Computed values

crystal	space group	functional	remark	result
Mg4Cu3	I4/mmm	r2SCAN	-	ε″ (interband, 3 eV) 5.9; ε″ (interband, 5 eV) 2.7
CaBiFeO5	P21/c	r2SCAN+U	-	enthalpy of formation -1.78 eV/atom
ZnBeSe2	Pna21	r2SCAN	-	B_0 72 GPa
Pt2ZnIn2	Immm	r2SCAN	-	electron occupation of the 5p subshell per indium atom 2.2; occupied In 5p band center relative to the Fermi level -4.05 eV
Hf5Fe4Rh	P4/mmm	r2SCAN	-	rhodium electric field gradient (V_zz) -4.72 ×10²¹ V/m²; EFG asymmetry parameter η at the Rh site 0.00
PaHI6	C2/m	r2SCAN+rVV10	-	effective hole mass 8° away from the [101] direction 0.75 m0; effective hole mass parallel to b 0.87 m0; effective hole mass 7° away from the [10−1] direction 10 m0
BaCaBiH	P4/nmm	r2SCAN+rVV10 shifted to the HSE06 gap	-	n_∞ 2.79; ε_inf 7.80; refractive index n (λ = 589 nm) 3.47; optical birefringence (λ → ∞) 0.132; birefringence Δn at 589 nm 0.681; photon energy at which the direct absorption coefficient reaches 1 μm⁻¹ 1.62 eV
TiPt5Sb	P4/mmm	r2SCAN	-	distance between the nearest platinum and antimony atoms 2.73 Å; nearest-neighbour Pt–Pt distance 2.75 Å; distance between the nearest titanium and platinum atoms 2.75 Å
Mg5Bi	Cmmm	r2SCAN	-	reflectivity (450 nm) 75 %; reflectivity (550 nm) 73 %; reflectivity (633 nm) 73 %; reflectivity (650 nm) 73 %
NbRu2Pd	P4/mmm	r2SCAN	-	CIELAB lightness 85; CIE a* -1; CIELAB yellow-blue coordinate b* 0.00; C* (CIELAB color) 1
C11H12N4O8Zn2	P-1	r2SCAN+rVV10	-	effective mass of electrons in the [1−10] direction 8.8 m0
LaMgIn3	I-4m2	r2SCAN	-	⟨V_Bader⟩(La) 27.3 Å^3; ⟨V_Bader⟩(Mg) 8.0 Å^3; ⟨V_Bader⟩(In) 32.8 Å^3
LaCoGa	P21/c	r2SCAN	-	ρλ figure of merit along the worst transport axis 38.8 ×10⁻¹⁶ Ω m²
LaCuOTe	P4/nmm	r2SCAN	-	⟨V_Bader⟩(La) 20.0 Å^3; ⟨V_Bader⟩(Cu) 14.8 Å^3; ⟨V_Bader⟩(O) 13.6 Å^3; ⟨V_Bader⟩(Te) 33.4 Å^3
Ti2MoGa	P4/mmm	r2SCAN	metallic, and in good metals electrons carry most of the heat	electronic heat conductivity λ_e at room temperature by the Wiedemann–Franz–Lorenz law 29 W/mK; Pugh's ductility index (B/G) 2.44; v_l 5.82 km/s; transverse sound velocity 2.99 km/s; average sound velocity 3.35 km/s; Debye temperature θ_D 398 K; κ_L,min 1.0 W/mK
CsLiFeCl4	P-1	r2SCAN+U+rVV10 shifted to the HSE06 gap	-	n_∞ 1.74; ε_inf 3.03; refractive index n (λ = 589 nm) 1.77; optical birefringence (λ → ∞) 0.029; birefringence Δn at 589 nm 0.035; Abbe number V_d 38
Cs2RuO4	Pnma	r2SCAN	-	electron effective mass m* 25.00 m0
Pd3Ga	P4/mbm	r2SCAN	-	ρλ figure of merit along the worst transport axis 14.1 ×10⁻¹⁶ Ω m²
KH2C10O8S4	P-1	r2SCAN	-	hydrogen 1s density of states at the Fermi energy per eV per hydrogen atom 0.00; carbon 2p density of states at the Fermi energy per eV per carbon atom 0.084; oxygen 2p density of states at the Fermi energy per eV per oxygen atom 0.010; sulfur 3p density of states at the Fermi energy per eV per sulfur atom 0.38
SrAgAuIn	R3m	r2SCAN	-	atomic volume 25.8 A^3/atom
Sc2MgAu2	P4/mbm	r2SCAN	-	DOS(E_F) 0.80 per eV per atom
AgTi3Te6	R-3	r2SCAN+rVV10	-	DOS(E_F) (with SOC) 0.49 per eV per atom
ZrP2S6	Fdd2	r2SCAN + SOC	-	energy separation of the spin-split valence bands 4 meV; SOC-induced conduction-band spin splitting 0.00 meV
TmSCl	Pmmn	r2SCAN+rVV10	-	sulfur electric field gradient (V_zz) 0.96 ×10²¹ V/m²; EFG asymmetry parameter η at the S site 0.76; absolute value of the nuclear quadrupole coupling constant of sulfur 1.61 MHz; max. NQR freq. (S) 0.878 MHz; chlorine electric field gradient (V_zz) -3.90 ×10²¹ V/m²; EFG asymmetry parameter η at the Cl site 0.63